Computed values

Compound	Symmetry	Functional	Result	experimental value
HfRhGe	P-62m	r2SCAN meta-GGA	density 12.02 g/cm³; energy above competing phases 9 meV/atom; cohesive energy 6.15 eV/atom; states at Fermi level 0.56 per eV per atom	-
V2ReTc	Fm-3m	r2SCAN meta-GGA	density 11.70 g/cm³; energy above competing phases 2 meV/atom; cohesive energy 6.23 eV/atom; states at Fermi level 0.40 per eV per atom	-
thorium titanate (ThTi2O6)	C2/m	r2SCAN+D4	density 6.11 g/cm³; energy above competing phases 4 meV/atom	density = 6.08 g/cm³ (β, brannerite, single crystal, from lattice constants, X-ray)
Li2Pt2B	P4/mbm	r2SCAN meta-GGA	density 10.16 g/cm³; energy above competing phases -78 meV/atom; cohesive energy 4.78 eV/atom; states at Fermi level 0.17 per eV per atom	-
Tl2Mn2ThSe5	C2/m	r2SCAN meta-GGA	density 6.52 g/cm³; energy above competing phases 30 meV/atom	-
Mg2AuGa3	P63/mmc	r2SCAN meta-GGA	density 7.10 g/cm³; cohesive energy 2.77 eV/atom; states at Fermi level 0.258 per eV per atom	-
TlMg2TaO6	R3	r2SCAN meta-GGA	density 7.62 g/cm³; energy above competing phases 41 meV/atom; cohesive energy 5.53 eV/atom	-
CuSi6P3	Imm2	r2SCAN meta-GGA	density 2.87 g/cm³; cohesive energy 4.36 eV/atom; states at Fermi level 0.053 per eV per atom	-
ZrTaRu2	Fm-3m	r2SCAN meta-GGA	density 11.98 g/cm³; energy above competing phases 57 meV/atom; cohesive energy 7.08 eV/atom; states at Fermi level 0.74 per eV per atom	-
Hf2N2Se	P6_3/mmc	r2SCAN+rVV10	density 10.41 g/cm³; energy above competing phases -125 meV/atom; cohesive energy 7.08 eV/atom	-
SmRhP	I4_1md	r2SCAN meta-GGA	density 8.19 g/cm³; energy above competing phases -4 meV/atom; states at Fermi level 0.46 per eV per atom	-
CuNbO3	R3c	r2SCAN meta-GGA	density 6.12 g/cm³; energy above competing phases 77 meV/atom; cohesive energy 5.87 eV/atom	-
Rb2CuHCl6	I4/mmm	r2SCAN+rVV10	density 3.09 g/cm³; energy above competing phases 3 meV/atom; cohesive energy 2.95 eV/atom	-
AgScSe2	R-3m	r2SCAN+rVV10	density 5.95 g/cm³; energy above competing phases 38 meV/atom; cohesive energy 4.44 eV/atom	AgScSe2 (orthorhombic, AgErSe2 type, P212121): density = 5.33 g/cm³ (X-ray density)
PbB2O3F2	P31m	r2SCAN meta-GGA	density 6.24 g/cm³; energy above competing phases -24 meV/atom; cohesive energy 5.78 eV/atom	-
AlPO4	P21	r2SCAN meta-GGA	density 2.20 g/cm³; energy above competing phases 10 meV/atom; cohesive energy 5.91 eV/atom	AlPO4 (phase not stated): density = 2566 kg/m³ (298 K)
Sr4O3(O2)	R-3m	r2SCAN meta-GGA	density 4.13 g/cm³; energy above competing phases 1547 meV/atom; cohesive energy 3.51 eV/atom	-
CrSnSe2	Cmcm	r2SCAN+rVV10	density 5.35 g/cm³; cohesive energy 3.56 eV/atom	-
Ho2VO4(PO4)	I-4m2	r2SCAN meta-GGA	density 6.00 g/cm³; energy above competing phases 7 meV/atom	-
ThCN	C2/m	r2SCAN+rVV10	density 8.53 g/cm³; cohesive energy 7.45 eV/atom	-
Rb2V3O6F5	Amm2	r2SCAN meta-GGA	density 3.69 g/cm³; cohesive energy 5.08 eV/atom	-
SrNiCuGe	R3m	DFT (PBEsol)	density 6.09 g/cm³; states at Fermi level 0.51 per eV per atom	-
LiLaS2	Fd-3m	r2SCAN meta-GGA	density 3.66 g/cm³; energy above competing phases 84 meV/atom; cohesive energy 4.92 eV/atom	-
Ba3MgGeN4	Pnna	r2SCAN meta-GGA	density 5.63 g/cm³; energy above competing phases -31 meV/atom; cohesive energy 4.20 eV/atom	-